Compound & Space group & Case & Functional & Result \\
\hline
BaFeRhO6 & P312 & at 4.5 GPa & PBEsol+DMFT & largest paramagnetic-state d-shell local moment at long times 2.256 Bohr magnetons; largest instantaneous d-shell magnetic moment 2.710 Bohr magnetons \\
Zr6TiV3Ag2 & Pmm2 & - & PBEsol+DMFT & largest paramagnetic-state d-shell local moment at long times 1.127 Bohr magnetons; largest instantaneous d-shell magnetic moment 2.204 Bohr magnetons; quasiparticle mass enhancement 1.613 \\